Calculated properties

We ran PBEsol+DMFT on a neutral Li vacancy (V_Li) (6-fold site) in Li2NiO6I (R3, No. 146) (40-atom host supercell) and found that its maximum long-time d-shell magnetic moment in the paramagnetic phase is 0.877 μ_B and its largest instantaneous d-shell magnetic moment is 1.391 μ_B.

We ran PBEsol+DMFT on Ti-site Cd (Cd_Ti) in cubic TiAl3 (x_Cd = 25%) and found that its maximum long-time d-shell magnetic moment in the paramagnetic phase is 0.148 μ_B and its largest instantaneous d-shell magnetic moment is 1.657 μ_B.

When VSb2Se4 (C2/m, No. 12) is calculated with PBEsol+DMFT, the maximum long-time d-shell magnetic moment in the paramagnetic phase is 3.008 μ_B and the largest instantaneous d-shell magnetic moment is 3.145 μ_B.

We ran PBEsol+DMFT on Mg-site Rh (Rh_Mg) in Mg2C (Fm-3m, No. 225) (x_Rh = 3.85%) (remark: doubtful: the cell's symmetry or starting geometry may have kept it from a lower structure) and found that its maximum long-time d-shell magnetic moment in the paramagnetic phase is 0.483 μ_B and its largest instantaneous d-shell magnetic moment is 1.133 μ_B.

We ran PBEsol+DMFT on MnFe5Co6 (Immm) and found that its maximum long-time d-shell magnetic moment in the paramagnetic phase is 3.375 μ_B and its largest instantaneous d-shell magnetic moment is 3.575 μ_B.

We ran PBEsol+DMFT on the (100) surface of FePt4 (I4/m) (12.2 Å film) and found that its maximum long-time d-shell magnetic moment in the paramagnetic phase is 3.020 μ_B and its largest instantaneous d-shell magnetic moment is 3.138 μ_B.

We ran PBEsol+DMFT on C-site P (P_C) (next to 3 Nb, 1 Ta and 2 Ti) in TiNb4TaC6 (P1, No. 1) (site fraction 1/18) and found that its maximum long-time d-shell magnetic moment in the paramagnetic phase is 0.084 μ_B and its largest instantaneous d-shell magnetic moment is 1.667 μ_B.

When MnFe9CoPt (P4mm, No. 99) is calculated with PBEsol+DMFT, the maximum long-time d-shell magnetic moment in the paramagnetic phase is 3.017 μ_B and the largest instantaneous d-shell magnetic moment is 3.344 μ_B.

We ran PBEsol+DMFT on the (001) surface of CoTi2S4 (C2/m) (5.1 Å film) and found that its maximum long-time d-shell magnetic moment in the paramagnetic phase is 0.565 μ_B, its largest instantaneous d-shell magnetic moment is 1.571 μ_B and its QP mass enhancement is 1.421.

When the (11-20) facet of BaV2F6 (P-31m, No. 162) (t_film = 8.3 Å) is calculated with PBEsol+DMFT (remark: not the ground state), the maximum long-time d-shell magnetic moment in the paramagnetic phase is 2.969 μ_B and the largest instantaneous d-shell magnetic moment is 3.004 μ_B.

We ran PBEsol+DMFT on Fe substituting for Mn in a sheet of MnS2 (25% Fe) and found that its maximum long-time d-shell magnetic moment in the paramagnetic phase is 3.143 μ_B and its largest instantaneous d-shell magnetic moment is 3.379 μ_B.

When a neutral N-on-C antisite in MnC2N2S2 (P-1) (28-atom cell) is calculated with PBEsol+DMFT, the maximum long-time d-shell magnetic moment in the paramagnetic phase is 4.768 μ_B and the largest instantaneous d-shell magnetic moment is 4.793 μ_B.

We ran PBEsol+DMFT on K2Ag2TiSe4 (C222) and found that its maximum long-time d-shell magnetic moment in the paramagnetic phase is 0.000 μ_B and its largest instantaneous d-shell magnetic moment is 1.478 μ_B.

When MgCo2Sn (P4/mmm) is calculated with PBEsol+DMFT, the maximum long-time d-shell magnetic moment in the paramagnetic phase is 0.236 μ_B and the largest instantaneous d-shell magnetic moment is 1.337 μ_B.

When the (101) facet of YMn2Ga4 (I4/mmm, No. 139) (t_film = 12.1 Å) is calculated with PBEsol+DMFT, the maximum long-time d-shell magnetic moment in the paramagnetic phase is 3.744 μ_B and the largest instantaneous d-shell magnetic moment is 3.856 μ_B.

When a 2D sheet of VPtS4 (C2/m, No. 12) (1-layer) is calculated with PBEsol+DMFT, the maximum long-time d-shell magnetic moment in the paramagnetic phase is 0.704 μ_B, the largest instantaneous d-shell magnetic moment is 1.879 μ_B and the QP mass enhancement is 1.658.

When Nb2RhCo (P4/mmm, No. 123) is calculated with PBEsol+DMFT, the maximum long-time d-shell magnetic moment in the paramagnetic phase is 0.273 μ_B and the largest instantaneous d-shell magnetic moment is 1.736 μ_B.

We ran PBEsol+DMFT on the (10-10) facet of Sc2MnRh3 (P-3m1, No. 164) (t_film = 11.5 Å) and found that its maximum long-time d-shell magnetic moment in the paramagnetic phase is 3.953 μ_B and its largest instantaneous d-shell magnetic moment is 4.054 μ_B.

When neutral interstitial H (H_i) in TiMo3C2N2 (P3m1, No. 156) (32-atom host supercell) is calculated with PBEsol+DMFT, the maximum long-time d-shell magnetic moment in the paramagnetic phase is 0.186 μ_B and the largest instantaneous d-shell magnetic moment is 1.729 μ_B.

We ran PBEsol+DMFT on the (100) facet of Fe2Zr2CSi2 (C2/m, No. 12) (t_film = 11.9 Å) and found that its maximum long-time d-shell magnetic moment in the paramagnetic phase is 1.735 μ_B and its largest instantaneous d-shell magnetic moment is 2.240 μ_B.

We ran PBEsol+DMFT on Zn-site Mo (Mo_Zn) in ZnWO4 (P2/c, No. 13) (site fraction 1/4) and found that its maximum long-time d-shell magnetic moment in the paramagnetic phase is 2.622 μ_B and its largest instantaneous d-shell magnetic moment is 2.838 μ_B.

When Te-site Br (Br_Te) in Zr6VTe2 (P-62m, No. 189) (x_Br = 16.7%) is calculated with PBEsol+DMFT, the maximum long-time d-shell magnetic moment in the paramagnetic phase is 0.302 μ_B and the largest instantaneous d-shell magnetic moment is 1.929 μ_B.

When Ta4VB6 (P2/m, No. 10) is calculated with PBEsol+DMFT, the maximum long-time d-shell magnetic moment in the paramagnetic phase is 0.232 μ_B, the largest instantaneous d-shell magnetic moment is 1.793 μ_B and the QP mass enhancement is 1.117.

When V6Nb (R-3) is calculated with PBEsol+DMFT, the maximum long-time d-shell magnetic moment in the paramagnetic phase is 0.326 μ_B, the largest instantaneous d-shell magnetic moment is 1.925 μ_B and the QP mass enhancement is 1.323.